When Pt2Bi3Te (space group #147) is calculated with AM05, the density of states within about 0.4 eV of the Fermi level is 0.466 states/eV per atom. When a film with its surfaces parallel to the (001) planes of Rh4Pd (about 14 Å thick ({110} on the underlying cubic axes), with Co for the outermost Rh) is calculated with DFT (r2SCAN), the calculated band gap is 0.00 eV. When a film with its surfaces parallel to the (110) planes of La3RhAu (about 12 Å thick (on the ordered crystal's own axes), with Ce for the outermost La) is calculated with DFT-PBEsol, the density of states within about 0.2 eV of the Fermi level is 2.040 states/eV per atom, the spin polarisation near the Fermi level is 48.06 % and the largest spin moment on one atom is 0.861 μB. We ran hybrid DFT (HSE06) on the (100) surface of AgVF6 (space group C2/m) (11.8 Å film) and found that its electron affinity is 6.46 eV.